Cu-site W in amorphous Cu$_{50}$Zr$_{50}$, mean of the per-site values | DFT (r2SCAN) (remark: not checked against measurements; a learned potential made the glass; some hops differ from the host atom's; only 1 site gave a value; sites were chosen for an easy hop of the host's atom) | solute–vacancy binding energy for an adjacent Cu vacancy (positive = attraction) 0.17 eV